Calculated properties

According to DFT (PBEsol), orthorhombic Rb2InBi (space group Cmcm) has a volume of 40.3 Å³ per atom.

At the HSE06 hybrid DFT level, Ca10CuAg (space group I4/mmm) (-1.2% biaxial strain in the (110) plane) shows a volume of 36.6 Å³ per atom.

At the HSE06 hybrid DFT level, orthorhombic ordered TiP0.25Sb0.75 (space group Cmmm) shows a density of states within about 0.2 eV of the Fermi level of 0.365 states/eV per atom.

At the PET-OMAD-S (machine-learned potential) level, rhombohedral NbW2C2 (space group R-3m) (remark: without LO-TO splitting) shows a top optical phonon of 651 cm⁻¹.